Q: What does DFT (r2SCAN) give for a defect pair of Li on the Ga site and Be on the Ga site in monoclinic Ga₂O₃ (in its lowest form at each charge) (remark: its two charges lie on unlike sites or axes; not checked against measurements)?
A: The acceptor ionization energy (0/-) is 0.59 eV, the pressure derivative of the (0/-1) level position above the valence-band maximum is 8 meV/GPa and the rate of change with pressure of E_C − E_T for the (0/-1) level is 37 meV/GPa.

Task: estimate the rev-vdW-DF2 result for an ordered monolayer of the thiol C12H26S (R-SH → RS* + ½ H2, R = dodecyl) on bare (111)-oriented aluminum surface (3.63 molecules per nm², 1 per cell) (remark: not checked against measurements; a thicker slab binds a little more weakly).
Answer: SAM formation energy per molecule vs the unfunctionalized surface and gas-phase precursor (negative if exothermic) -2.17 eV and reaction energy per unit area relative to the uncoated surface and gas-phase molecules (negative = favorable) -7.9 eV/nm²

Q: What does DFT (r2SCAN) give for an O atom (bonded to 2 Ga and 1 Zn; 3.42 Å from the defect) at interstitial H (charge -1; as a hydroxyl; nearest metals Ga at 2.4 Å, Ga at 2.4 Å, Ga at 2.7 Å, Zn at 2.8 Å and Ga at 3.1 Å) in amorphous Ga-Zn mixed oxide with a molar Ga-to-Zn ratio of 2:1 (remark: such values missed their lab check; a learned potential made the glass; metals trap two of the electrons; includes a lasting rearrangement of the glass)?
A: The oxygen-17 quadrupolar coupling C_Q is 4.25 MHz and the quadrupolar asymmetry is 0.23.

Q: What does hybrid DFT (HSE06) give for a defect pair of the H interstitial and Al on the Ge site in α-quartz GeO₂ [P3₁21] (charge +1, spin 1/2, about C1 symmetry, nucleus: O with 1 Al at 1.82 Å and 1 Ge at 1.83 Å, with the most spin) (remark: HSE06, which gave the structure, may spread the hole too far)?
A: The isotropic ¹⁷O hyperfine constant A_iso is -49.3 MHz, the electron–nuclear dipolar coupling constant T for ¹⁷O (A∥ = A_iso + 2T) is -120 MHz, the nuclear quadrupole coupling constant of ¹⁷O is -12.1 MHz, the η_EFG is 0.82, the net unpaired spin inside the atomic Voronoi polyhedron is 0.796 electrons and the net s-electron spin within the atom's projector augmented-wave sphere is 0.012 electrons.

Task: estimate the r2SCAN+rVV10 result for a free-standing (001) film of 6 cation layers cut from monoclinic (P21/c) Hf0.5Zr0.5O2 (Hf and Zr in alternate planes, 2×1 cell, bare, doped with 2 Sc for Hf and 1 O vacancy per 53 Å² cell, dopants in the outermost cation layer at the face with the lower vacuum level before doping) (remark: not checked against measurements).
Answer: mean effective coordination number (ECoN) of Sc 4.1, mean Sc bond distance 1.998 Å, mean Bader charge q_B of scandium 2.04 e, closest Sc···Sc contact distance 3.77 Å, shortest Sc–V_O distance 2.38 Å and average bond vector change in regions remote from the dopants 0.01 Å

Q: What does HSE06 band edges on the r2SCAN+rVV10 line-up give for the Ru/o-ZrO₂/Ru stack in short circuit ((111)-oriented Pca2_1 film, (0001)-oriented metal) (6 cation planes thick, hcp Ru strained to fit the film, abrupt single-domain model, polarization counted from cubic fluorite, with 1/2 O removed for each outermost cation at its top interface, polarized away from the top interface) (remark: this method missed its lab check)?
A: The n-type Schottky barrier with polarisation pointing away from the interface is 1.84 eV, the electron Schottky barrier height with polarization pointing toward the interface is 2.24 eV, the hole Schottky barrier height with polarization pointing away from the interface is 3.65 eV and the hole injection barrier at the electrode to which the polarization points is 3.25 eV.

Task: estimate the PBEsol on r2SCAN geometries result for the Os interstitial in Mo₃Si [Pm3̄n] (remark: not checked against measurements; a lower, disordered structure isn't counted; it pushes an atom of Si off its site).
Answer: solution energy of Os relative to bulk Os 7.03 eV

Task: estimate the DD-r2SCAN result for N on the O site in bixbyite In₂O₃ [Ia3̄] (net spin 1 μB at charge +2 and 0 μB at charge +1) (remark: one charge is never the lowest (negative U); the host also self-traps holes; such barriers missed their lab check, and real ones can be far lower).
Answer: classical thermal barrier for hole capture from the 1D configuration-coordinate model, starting charge state +1 0.16 eV and Marcus hole-capture barrier, q = +1 0.09 eV

Q: What does hybrid DFT (HSE06) give for Ge on In's site near the interface of amorphous HfO2 on amorphous In3GaZn2O8 (0.7 Å into the amorphous In3GaZn2O8 from interface 2, at a site bonded to 6 O) (remark: one site in one model; this method missed its lab check)?
A: The effective correlation energy U_eff at charge state 0 is -1.06 eV.

Q: What does DFT (r2SCAN) give for a defect pair of the Li interstitial and C on the As site in cubic GaAs (charge 0, C3v symmetry, local vibrational mode: the 2nd highest of 4, 2-fold degenerate)?
A: The mode frequency (harmonic) is 518 cm-1, the harmonic frequency calculated in the 64-atom host supercell with one k-point is 534 cm-1 and the harmonic wavenumber ν̃ with the defect's carbon-12 atom replaced by carbon-13 is 499 cm-1.

Task: estimate the DFT-PBEsol result for a single Zr atom adsorbed on Mo(211) (remark: the same calculation in r2SCAN+rVV10 missed its lab check on metal adatoms).
Answer: adatom adsorption energy, E_ads = E(slab+atom) − E(slab) − E(atom) -7.292 eV

Task: estimate the LAK on r2SCAN geometries result for the metal atom (of those within 4 Å) whose 1s level changes most at an O vacancy (charge +2) in amorphous oxide with a metal composition of In:Ga:Zn = 1:2:1 (remark: such values missed their lab check; a learned potential made the glass; some sites include a lasting rearrangement of the glass).
Answer: magnitude of the ⁶⁷Zn quadrupole coupling constant C_Q, averaged over 12 sites where the metal is Zn 43.8 MHz, ⁶⁷Zn NMR quadrupolar coupling magnitude abs(C_Q), lowest of 12 Zn sites 22.5 MHz, max abs(C_Q) of ⁶⁷Zn over 12 sites where the atom is Zn 61.5 MHz, 1σ width of the distribution of zinc-67 quadrupolar coupling (C_Q) magnitudes over 12 Zn sites 12.6 MHz, mean abs(C_Q) of ⁶⁷Zn over 6 sites coordinated by 3 O 53.4 MHz and mean abs(C_Q) of ⁶⁷Zn over 6 sites coordinated by 4 O 34.2 MHz